First-principles data

When unstrained CdS (sphalerite, F-43m) is measured, the band gap is 2.42 eV (298 K). Within GW (G0W0@r2SCAN), hawleyite (CdS) (applied [110]–[001] shear of +4.5%) is found to have a calculated band-gap energy of 2.13 eV.

Within PET-OMAD-S (machine-learned potential), V2RbCsN4 (F-43m, cubic) (+2% [110] uniaxial strain, lateral dimensions fixed) (remark: without LO-TO splitting) is found to have a maximum zone-center phonon frequency (no LO-TO splitting) of 1026 cm^-1.

wurtsalt ZnZrN2 (P3m1) (+3% biaxial strain in the (0001) plane) was studied in SCAN, where its calculated band-gap energy equals 2.49 eV.

ZnBeS2 (P-4m2, tetragonal) (biaxially strained by +3% in the (001) plane) was studied in r2SCAN, where its strain energy per atom equals 11.18 meV atom⁻¹ and its average in-plane stress (tensile positive) equals 3.486 GPa.

CaSbO2Cl (P21/m, monoclinic) (biaxially strained by -1% in the (001) plane) was studied in revTPSS, where its calculated band-gap energy equals 3.42 eV.

Within PBEsol, AgPdPtSb (F-43m, cubic) (remark: without LO-TO splitting) is found to have a maximum zone-center phonon frequency (no LO-TO splitting) of 155 cm^-1.

Within r2SCAN+D3(BJ)-ATM, InNa5O4 (C2/m, monoclinic) is found to have a one-third of the trace of the high-frequency dielectric tensor of 3.192 and a mean long-wavelength refractive index of 1.787.

Within rMGGAC, WTeCl4 (P-1, triclinic) is found to have a directional harmonic mean hole mass ⟨1/m_h*⟩⁻¹ of 1.735 m₀.